DFT results

Calculations on Mo5 Ta1 V2 (I4/mmm) with HSE06 hybrid DFT yield a volume of 15 Å^3/atom.
With PET-OMat-S (machine-learned potential), we obtain for Bi1 In1 Ni1 (F-43m) a volume of 22 Å^3/atom.
Calculations on Ir3 Mo1 (P6_3/mmc) with r2SCAN-L yield an electronic density of states near the Fermi level (within about 0.2 eV) of 0.644 states/eV per atom.
Calculations on Al1 C1 Co2 Fe1 (P4/mmm) (+2% (100) biaxial strain) with DFT-LDA yield a magnetic moment of 0.2 μB per atom.
With rigid-ion Morse (force field), we obtain for O9 Sn2 Sr3 Ti1 (P-3m1) a volume of 13 Å^3/atom.
With HSE06 hybrid DFT, we obtain for Cu1 Ni1 Sb2 Sr2 (P-6m2) (-2.4% (0001) biaxial strain) (remark: without LO-TO splitting) a top zone-centre optical mode of 233 cm⁻¹.
With r2SCAN meta-GGA, we obtain for Al1 C1 Nb2 (R-3m) an a-axis lattice constant of 3.116 Å, a unit cell dimension c of 21.15 Å, a theoretical density of 6.299 g/cc, an average nearest-neighbor distance of 2.361 Å, a shortest center-to-vertex distance in the Nb coordination polyhedron of 2.174 Å and a distance from niobium to the furthest atom in its first coordination sphere of 2.174 Å. As measured, Al1 C1 Nb2 (P63/mmc) has a density of 6.5 g/cm³ (theoretical density from lattice parameters).
With SCAN, we obtain for Al2 Ga2 N5 Sc1 (R3m) (+1% (0001) biaxial strain) a calculated min. direct gap of 2.900 eV.
With PET-OMAD-S (machine-learned potential), we obtain for Mg2Zn3Al (R-3m) (-0.8% biaxial strain in the (0001) plane) an energy relative to the unstrained structure of 0.772 meV per atom and a mean biaxial stress (tension positive) of -0.934 GPa.
Calculations on RbYIn2F6 (R3) (at 3 GPa) with DD-RSH-CAM yield a calculated min. direct gap of 5.324 eV.
Calculations on Rh1 W1 (P4/nmm) (at the lattice parameters of WAg) with MS1 yield an electronic density of states near the Fermi level (within about 0.2 eV) of 0.941 states/eV per atom.
With HSEsol, we obtain for Al1 Au1 Cu1 (P3m1) an electronic density of states near the Fermi level (within about 0.2 eV) of 0.188 states/eV per atom and an average electron speed at the Fermi level of 12.45 10⁵ m/s.
Calculations on RbICl2 (P63/mmc) with DFT (PBEsol) yield a hole effective mass (harmonic mean over directions) of 2.076 m_0, a C11 of 10.25 GPa, a C12 of 6.76 GPa, a C13 of 8.22 GPa and a C33 of 16.64 GPa.
Calculations on Ag1 In1 O8 Te2 (C2/m) with MACE-MPA-0 (machine-learned potential) yield a lowest optical phonon frequency at Γ (imaginary shown as negative) of 37.46 cm⁻¹.
With PET-OMat-S (machine-learned potential), we obtain for β-Al2TiO5 (Cmcm) an average lattice thermal conductivity at 300 K of 9.780 W/(m·K) and an orientation-averaged phonon thermal conductivity at 300 K for isotopically pure material of 9.806 W/(m·K). When it is measured, the thermal conductivity is 2 W/(m K) (orthorhombic, ceramic, 293 K).
Calculations on Ga5AlN4As2 (P3m1) with DFT (PBEsol) yield an electronic density of states near the Fermi level (within about 0.4 eV) of 0.234 states/eV per atom.